Computed values

In2AlPAs2 (space group P3m1), at 1.5 GPa / DFT-PBEsol / computed bandgap energy 0.48 eV
In2Al4As3P3 (space group P3m1), -0.75% biaxial strain in the (0001) plane / GLLB-SC / computed bandgap energy 1.55 eV
Ge2Ga2Te5 (space group P-3m1) / hybrid DFT (HSE06) / computed bandgap energy 0.00 eV
Mg3Zn3Se5Te (space group P3m1) / hybrid DFT (HSE06) / computed bandgap energy 1.86 eV